| formula | system | method | remark | core-level Ir 4f7/2 binding energy (from the Fermi level, calibrated to one measured line) [eV] | core-level Ir 4f7/2 binding-energy shift (relative to the substrate's own line) [eV] |
|---|---|---|---|---|---|
| bare Ir(111) | surface Ir atom (bonded to 9 Ir, and to 2 C of the adsorbate; 0.2 Å above the adsorbate-free surface's top heavy atom; one of 2 alike) beside reacted MgCp2 (split into C5H5Mg (on Ir) and C5H5 (on Ir)), coverage 0.98 per nm² | PBEsol ΔSCF on r²SCAN+rVV10 geometries | its lab check passed, but had no case like this; other products may be lower | 60.62 | -0.19 |